| formula | space group | system | theory | remark | result |
|---|---|---|---|---|---|
| Lu2Ge2O7 | C2/m | (110) facet | r²SCAN | - | semilocal electron affinity 2.95 eV; semilocal ionisation energy 7.45 eV |
| Li2In2SiS6 | Cc | (010) surface, atoms: as cut, against: water | r2SCAN+rVV10 | - | semilocal electron affinity 3.78 eV |
| beta-PbO | Pbcm | (100) surface | r2SCAN+rVV10 | - | semilocal electron affinity 2.75 eV; semilocal ionisation energy 5.10 eV |
| Sr2Zn2As3 | C2/m | (10-1) facet | r2SCAN+rVV10 | about 0.5 eV more on a face of like energy | semilocal electron affinity 2.86 eV; semilocal ionisation energy 3.21 eV |
| normal spinel MnGa2O4 | - | (100) facet | r2SCAN+rVV10 | - | semilocal electron affinity 3.20 eV; semilocal ionisation energy 4.94 eV |
| KBaBiWO6 | F-43m | (100) facet | r2SCAN+rVV10 | about 1.9 eV more on a face of like energy; a learned potential puts a cut that couldn't be used 0.07 J/m² lower; the crystal distorts in a learned potential | semilocal electron affinity 1.35 eV; semilocal ionisation energy 3.58 eV |
| ordered Mg0.25Cd0.25Zn0.5S | I-42m | (110) facet | r2SCAN+rVV10 | from the mean of two faces 0.5 eV apart | semilocal electron affinity 3.85 eV; semilocal ionisation energy 6.45 eV |
| α-Ga4GeO8 | C2/m | (20-1) surface | r2SCAN+rVV10 | - | semilocal electron affinity 6.12 eV; semilocal ionisation energy 9.21 eV |
| wurtzite-stannite Li2CdGeS4 | - | (010) facet | r2SCAN+rVV10 | - | semilocal electron affinity 3.43 eV; semilocal ionisation energy 6.26 eV |
| MgBe2Te3 | Cc | (101) facet | r2SCAN+rVV10 | - | semilocal electron affinity 3.18 eV; semilocal ionisation energy 5.56 eV |
| Cs2AgIn3F12 | R-3m | (0001) facet | r2SCAN+rVV10 | the crystal distorts in a learned potential | semilocal electron affinity 2.97 eV; semilocal ionisation energy 5.46 eV |
| matlockite-type PbBrF | - | (001) facet | r2SCAN+rVV10 | - | semilocal electron affinity 4.24 eV; semilocal ionisation energy 7.21 eV |
| NaSi2N3 | Cmc21 | (110) facet | r2SCAN+rVV10 | - | semilocal electron affinity -0.38 eV; semilocal ionisation energy 4.54 eV |
| PbTeO3 | P41 | (100) surface | r2SCAN+rVV10 | - | semilocal electron affinity 2.66 eV; semilocal ionisation energy 5.77 eV |
| ErAlF6 | Fm-3m | (100) facet | r2SCAN+rVV10 | about 0.9 eV less on a face of like energy; 4f levels left out | semilocal electron affinity 3.69 eV; semilocal ionisation energy 11.70 eV |
| LaSiTe3 | P21/c | (011) surface | r2SCAN+rVV10 | - | semilocal electron affinity 3.41 eV; semilocal ionisation energy 5.07 eV |